N2H4 adsorbed on Ru(0001), with a full layer of H in fcc hollows (coverage 0.99 per nm², intact) was studied in r²SCAN+rVV10, where its shortest bond from adsorbate N to surface Ru equals 2.34 Å, its largest change in N-H bond length on adsorption equals 0.009 Å and its largest change in N-N bond length on adsorption equals 0.005 Å.
Within vdW-DF2, MeNH2 adsorbed on bare RuAl(110) (non-dissociative adsorption, θ = 1.00 nm⁻²) is found to have a shortest bond from adsorbate N to surface Ru of 2.34 Å.